First-principles data

Crystal & Symmetry & System & Theory & Remark & Result \\
\hline
WSiC2 & I-42d & +2% biaxial strain in the (001) plane & MACE-MPA-0 (machine-learned potential) & - & energy relative to the unstrained cell 6.514 meV/atom; mean in-plane stress, positive in tension 4.457 GPa \\
Sr2CdAlBi4 & I-4m2 & -1.5% (001) biaxial strain & CHGNet 0.3.0 (machine-learned potential) & doubtful: it relaxed to a cell whose proportions differ from the given one's by over 8% & energy relative to the unstrained cell 1.778 meV/atom; mean in-plane stress, positive in tension -0.663 GPa \\
GaScAl2O6 & R3 & -1.5% biaxial strain in the (0001) plane & PET-MAD-S 1.6+D3(BJ) (machine-learned potential) & - & energy relative to the unstrained cell 6.816 meV/atom; mean in-plane stress, positive in tension -7.791 GPa \\
4H-SiC & P63mc & -1% biaxial strain in the (11-20) plane & GGA-PBE & - & energy relative to the unstrained cell 3.648 meV/atom; mean in-plane stress, positive in tension -5.471 GPa \\
GeSi2N4 & Cc & [100] axis strained uniaxially by +0.8% & GFN1-xTB (tight binding) & - & energy relative to the unstrained cell 0.365 meV/atom; uniaxial stress, positive in tension 1.343 GPa \\
lanthanum yttrium oxide (LaYO3) & P3m1 & +2.4% (0001) biaxial strain & PET-OMat-S (machine-learned potential) & - & energy relative to the unstrained cell 12.27 meV/atom; mean in-plane stress, positive in tension 5.130 GPa \\
CoNi2Si6 & P-3m1 & -1.5% (0001) biaxial strain & revPBE & doubtful & energy relative to the unstrained cell 6.070 meV/atom \\
Fe8Co5Pd3 & Cmm2 & -1.5% biaxial strain in the (001) plane & PET-OMat-S (machine-learned potential) & - & energy relative to the unstrained cell 4.776 meV/atom; mean in-plane stress, positive in tension -4.038 GPa \\